Simulation summary

[r2SCAN+rVV10] β-Si3N4(10-10) with 4.5 NH2 and 4.5 NH per nm², band of the free N-H stretch of hydrogen-bonded NH2 bonded to Hf and Si (one mode per cell) at the reacting site after the step N-H* + Hf(NMe2)4 → N-Hf(NMe2)3* + HNMe2, 1.3 nm² cell (remark: such values missed their lab check in r2SCAN+rVV10; the product may have lower forms; rough for a hydrogen-bonded group): ν_anh (Morse estimate) = 3298 cm⁻¹